DFT results

orthorhombic CsTi3VO9 (cesium titanium vanadium oxide) (Pmn21); PBE+U; maximum site-projected spin moment: 0.000 Bohr magnetons
hexagonal intermetallic NiAg (P-6m2); PBEsol; calculated Eg: 0.00 eV
monoclinic HfPtS2Se2 (P2/m), applied [001]–[010] shear of +1.12%; PBE+D3(BJ); strain energy Es: 0.256 meV per atom; stress in shear: 0.379 GPa
rhombohedral intermetallic AuIn2 (R3m), under uniaxial strain of +0.75% in the [0001] direction; PBE; average lateral strain: -0.437 %
rhombohedral Hf2Zr2C3N (R-3m), (0001) in-plane biaxial strain of +0.5%; PET-OMat-S (machine-learned potential); strain energy Es: 0.986 meV per atom; average in-plane normal stress (+ tensile, − compressive): 2.467 GPa
trigonal InGaNSb (P3m1), (0001) in-plane biaxial strain of +2%; PBE (remark: doubtful); Fermi velocity averaged over the Fermi surface: 4.196 10⁵ m/s; strain energy Es: 6.931 meV per atom
HgFeAl4Se8 (F-43m); HSE06; maximum site-projected spin moment: 3.526 Bohr magnetons
trigonal Ga3P2As (P3m1), applied [1-100]–[0001] shear of +3.6%; PW91; calculated Eg: 1.09 eV